[HSE06] β-beryllia, +1% [110] uniaxial strain (remark: without LO-TO splitting): highest phonon wavenumber at q = 0 (without LO–TO splitting) = 997 cm-1 [experimental value: unstrained BeO (bromellite, P63mc): highest zone-centre phonon 1097 cm⁻¹ (Raman)]
[rev-vdW-DF2] rhombohedral H2SnTe in R-3m (remark: without LO-TO splitting): highest phonon wavenumber at q = 0 (without LO–TO splitting) = 1022 cm-1
[PET-OMat-S (machine-learned potential)] tetragonal AsCdPd5 in P4/mmm (remark: without LO-TO splitting): highest phonon wavenumber at q = 0 (without LO–TO splitting) = 224 cm-1
[LDA] orthorhombic AlSr2Zn2 in Immm (remark: without LO-TO splitting): highest phonon wavenumber at q = 0 (without LO–TO splitting) = 289 cm-1
[r²SCAN] rhombohedral B5P3Sb2 in R3m (remark: without LO-TO splitting): highest phonon wavenumber at q = 0 (without LO–TO splitting) = 794 cm-1
[PET-MAD-S 1.6 (machine-learned potential)] trigonal Al4GaInP6 in P3m1 (remark: without LO-TO splitting): highest phonon wavenumber at q = 0 (without LO–TO splitting) = 473 cm-1
[r²SCAN] tetragonal Co2CuTi3 in P4/mmm, (001) biaxial strain, ε = -3% (remark: without LO-TO splitting): highest phonon wavenumber at q = 0 (without LO–TO splitting) = 298 cm-1
[PBEsol] rhombohedral As2HfMg in R-3m (remark: without LO-TO splitting): highest phonon wavenumber at q = 0 (without LO–TO splitting) = 228 cm-1
[PBEsol] Co2SiGe2 in P-3m1 (remark: without LO-TO splitting): highest phonon wavenumber at q = 0 (without LO–TO splitting) = 334 cm-1
[WC] cubic AgAlF6Tl2 in Fm-3m (remark: without LO-TO splitting): highest phonon wavenumber at q = 0 (without LO–TO splitting) = 559 cm-1
[r²SCAN] In3GaP3As in Pm (remark: without LO-TO splitting): highest phonon wavenumber at q = 0 (without LO–TO splitting) = 347 cm-1
[PBEsol] hexagonal Na3P2SbSr3 in P-62m (remark: without LO-TO splitting): highest phonon wavenumber at q = 0 (without LO–TO splitting) = 218 cm-1